{"formula": "NaGe3P3", "sg": "Pmc2_1, orthorhombic", "case": "neutral germanium vacancy defect (next to 1 Ge and 3 P), pure-element reservoirs, 28-atom supercell", "xc": "LDA", "remark": "doubtful: it includes the strain energy of another functional's geometry", "formation energy [eV]": 2.2}
{"formula": "TaW2Mo2N5", "sg": "P3m1, trigonal", "case": "neutral tungsten vacancy defect (site 1 of 2), pure-element reservoirs, 40-atom supercell", "xc": "LDA", "remark": "doubtful: it includes the strain energy of another functional's geometry", "formation energy [eV]": -0.4}
{"formula": "SiGe", "sg": "P1", "case": "neutral Ge-on-Si antisite (site 1 of 5), 30-atom cell, Ge-rich", "xc": "PBEsol", "formation energy [eV]": 0.1}
{"formula": "TiMoS2Se2", "sg": "P3m1, trigonal", "case": "neutral molybdenum vacancy defect, pure-element reservoirs, 24-atom supercell", "xc": "PET-MAD-S 1.6 (machine-learned potential)", "remark": "doubtful: it includes the strain energy of another functional's geometry", "formation energy [eV]": 5.2}